Simulation summary

PBE0-D3(BJ)//ωB97X-D3(BJ) predicts that gaseous LaCl2Br (name: bromodichlorolanthanum) (remark: not checked against measurements) has an adiabatic ionization energy of 9.60 eV, a vertical electron affinity of 1.45 eV, an adiabatic electron affinity of 1.50 eV and an anion vertical detachment energy of 1.66 eV. binary-encounter-Bethe (BEB) theory on Hartree-Fock orbitals with an ωB97M-V threshold gives gaseous CuCp(CNMe) (name: (cyclopentadienyl)(methyl isocyanide)copper) (remark: not checked against measurements; Hartree-Fock's electronic state may differ from DFT's) a peak total electron-impact ionization cross section of 19.5 Å² and an electron energy at the peak of the ionization cross section of 84 eV. HSE06 on r2SCAN geometries predicts that a Zn atom (bonded to 4 O; 3.37 Å from the defect) at interstitial H (charge +1; as a hydroxyl; nearest metals Ga at 2.4 Å, Zn at 2.4 Å, Zn at 2.6 Å, Ga at 3.2 Å and Zn at 3.4 Å) in amorphous In-Ga-Zn oxide (In:Ga:Zn = 1:3:6) (remark: such values missed their lab check; a learned potential made the glass) has a quadrupole coupling C_Q of ⁶⁷Zn of 19.6 MHz. r2SCAN-D4//ωB97X-D3(BJ) predicts that the gas-phase dissociative ionization e⁻ + Ir(C5Me5)(cod) → Ir(cod)⁺ + C5Me5 + 2 e⁻ (cod: 1,5-cyclooctadiene) (remark: not checked against measurements) has a thermochemical threshold energy at 0 K of 10.59 eV. rev-vdW-DF2 predicts that Al(acac)(CH3)2 on the Rh(111) surface (acac: acetylacetonate) (remark: a bond is so stretched that an adsorbate may be little more than its pieces; some starts fell apart, so it may be short-lived) has a longest C-C bond length within the adsorbate of 1.51 Å, a longest Al-O bond length within the adsorbate of 1.86 Å and a longest C-O bond length within the adsorbate of 1.40 Å. optB88-vdW//r2SCAN+rVV10 predicts that the reaction MoO2Cl2 → MoO2Cl* + Cl* at a full inhibitor layer of methanethiol (bound by MeSH → CH3S* + ½ H2; 7.8 per nm²), less one molecule per cell, on bare Mo(110) (1.54 nm² cell) (remark: not checked against measurements) has a transition-state energy (relative to the separated reactants) of -0.44 eV and an activation barrier (from the adsorbed state) of 1.75 eV. rev-vdW-DF2 predicts that one tungsten atom adsorbed on the bare (001) face of β-phase Mo2N (remark: the same calculation in r2SCAN+rVV10 missed its lab check on metal adatoms; the adatom is metastable, as it's lower once it enters or rearranges the surface) has an adsorption energy from the free atom (negative if bound) of -6.049 eV. DFT (r2SCAN) predicts that an In atom (neighbours O at 2.10, 2.12, 2.13 and 2.15 Å; nearest metal Ga at 3.08 Å; 2.22 Å from the defect) at an O vacancy holding one H (charge 0; as H on metal; the missing O was bonded to 2 In and 1 Ga; nearest metals In at 1.9 Å, Ga at 2.0 Å, In at 2.2 Å, Zn at 3.9 Å and Zn at 3.9 Å) in amorphous InGaZnO4 of low density (5.53 g/cm³) (remark: not checked against measurements; a learned potential made the glass; this method's Ga and In couplings were 30 to 70% too small in two measured radicals; the isotropic part lacks core polarization; this form is never the stable one in HSE06) has an isotropic ¹¹⁵In hyperfine coupling of 1781 MHz, a principal ¹¹⁵In hyperfine value (smallest in size) of 1718 MHz, a principal ¹¹⁵In hyperfine value (middle in size) of 1724 MHz and a principal ¹¹⁵In hyperfine value (largest in size) of 1901 MHz. hybrid DFT (HSE06) gives P replacing Si next to B replacing Si in beta-Si3N4 [P6_3/m] (charge -1, spin 1/2, about C1 symmetry, nucleus: Si with 4 N at 1.72 to 1.74 Å, 3.15 Å from the atom with the most spin) (remark: this charge is never the stable one) a net spin on the atom (in its Voronoi cell) of 0.027 electrons, a net s spin on the atom (in its PAW sphere) of 0.009 electrons, a net p spin on the atom (in its PAW sphere) of 0.013 electrons and a net d spin on the atom (in its PAW sphere) of 0.002 electrons. RPBE + harmonic transition-state theory on rescaled r2SCAN geometries and vibrations gives O interstitial migration in Ni3Al [Pm-3m] (H2O and H2 partial pressures of 1 bar each, dilute-solution approximation, compound formation neglected) (remark: not checked against measurements; run without spin, though r2SCAN would give the crystal moments) a log10 of the permeability in atoms/(m s) (100 °C) of -19.3, a log10 of the permeability in atoms/(m s) (400 °C) of -1.7 and a log10 of the permeability in atoms/(m s) (800 °C) of 6.7. B2GP-PLYP-D3(BJ)//ωB97X-D3(BJ) gives the gas-phase dissociative electron attachment e⁻ + ZrCl3(OCH2CF3) → ZrCl3 + OCH2CF3⁻ (remark: not checked against measurements) a thermochemical threshold energy at 0 K of 2.63 eV. r2SCAN with semicore states predicts that an O atom (bonded to 3 In and 1 Zn at 2.05 to 2.20 Å) in a-In-Zn-O (cation ratio In:Zn = 1:1) (undefected host, quenched structure no. 2) (remark: such values missed their lab check; a learned potential made the glass) has a quadrupole coupling C_Q of ¹⁷O of 1.27 MHz.